Computed values

Compound  Space group  Method  Result
lithium barium arsenide LiBaAs  P$\bar{6}$m2, hexagonal  r2SCAN+rVV10, averaged at 300 K  average hole effective mass 0.283 m_e
ClORh  Pmmn, orthorhombic  r2SCAN+rVV10, averaged at 300 K  average hole effective mass 0.38 m_e
BiNbO2Cl4  Pm  r2SCAN+rVV10, averaged at 300 K  average hole effective mass 1.91 m_e
sodium tin oxide Na$_2$Sn$_2$O$_3$  R32, rhombohedral  a calculation of effective masses (r2SCAN on HSE06's structure, without spin-orbit coupling)  average hole effective mass 0.36 m_e; conduction-band density of states effective mass 4.95 m_e; effective electron mass m$_n$* in the direction of lowest mass 1.08 m_e; largest principal value of the conduction-band effective mass tensor 2.84 m_e; splitting between the lowest and next conduction bands at the conduction band minimum 0.59 eV; hole DOS mass 0.45 m_e
N$_2$S$_3$Y$_4$  P$\bar{3}$m1, trigonal  r2SCAN+rVV10, averaged at 300 K  average hole effective mass 1.37 m_e
GeS$_5$Sr$_4$  P2$_1$/m, monoclinic  r2SCAN+rVV10, averaged at 300 K  average hole effective mass 0.56 m_e
I$_2$Te$_2$Zn$_3$  Pmn2$_1$, orthorhombic  r2SCAN+D4, averaged at 300 K  average hole effective mass 1.15 m_e
tetragonal CrF$_3$Rb perovskite  -  r2SCAN+rVV10, averaged at 300 K  average hole effective mass 4.20 m_e
Li4(OH)2Se  C2/m  r2SCAN+D4, averaged at 300 K  average hole effective mass 1.02 m_e
ClInS  Pmmn, orthorhombic  r2SCAN+rVV10, averaged at 300 K  average hole effective mass 0.88 m_e
barium gallium selenide BaGa$_2$Se$_4$  Cccm, orthorhombic  r2SCAN+rVV10, averaged at 300 K  average hole effective mass 1.00 m_e
AgNO$_3$·H$_2$O  C2, monoclinic  r2SCAN+D4, averaged at 300 K  average hole effective mass 2.56 m_e
cesium lead tin bromide Cs$_2$PbSnBr$_6$  Fm$\bar{3}$m, cubic  r2SCAN+rVV10, averaged at 300 K  average hole effective mass 0.12 m_e
lithium aluminum antimonide LiAlSb  P$\bar{3}$m1, trigonal  r2SCAN+rVV10, averaged at 300 K  average hole effective mass 0.27 m_e
Cs2Sn2O3  R-3m  r2SCAN+rVV10, averaged at 300 K  average hole effective mass 0.27 m_e
Sn$_2$P$_2$Se$_6$ (tin selenohypodiphosphate)  R$\bar{3}$, rhombohedral  r2SCAN+rVV10, averaged at 300 K  average hole effective mass 0.55 m_e
Cl$_2$Ge$_2$Se  P$\bar{3}$m1, trigonal  r2SCAN+D4, averaged at 300 K  average hole effective mass 0.76 m_e
Ag$_2$HgI$_4$ (silver tetraiodomercurate)  I$\bar{4}$, tetragonal  r2SCAN, averaged at 300 K  average hole effective mass 1.01 m_e
indium gallium sulfide InGaS$_3$  P$\bar{3}$m1, trigonal  r2SCAN+rVV10, averaged at 300 K  average hole effective mass 1.75 m_e
Al4CO4  Cm  r2SCAN, averaged at 300 K  average hole effective mass 5.43 m_e
chalcopyrite AgFeSe2  I-42d  r2SCAN+rVV10, averaged at 300 K  average hole effective mass 0.75 m_e
B$_3$PS$_2$  R3m, rhombohedral  r2SCAN+rVV10, averaged at 300 K  average hole effective mass 0.54 m_e
cadmium beryllium oxide Cd$_2$BeO$_3$  Cmc2$_1$, orthorhombic  a calculation of effective masses (r2SCAN on HSE06's structure, without spin-orbit coupling)  average hole effective mass 1.59 m_e; conduction-band density of states effective mass 0.26 m_e; effective electron mass m$_n$* in the direction of lowest mass 0.25 m_e; largest principal value of the conduction-band effective mass tensor 0.31 m_e; splitting between the lowest and next conduction bands at the conduction band minimum 4.01 eV; hole DOS mass 3.78 m_e
double perovskite AgAsCl$_6$Cs$_2$  -  r2SCAN, averaged at 300 K  average hole effective mass 0.487 m_e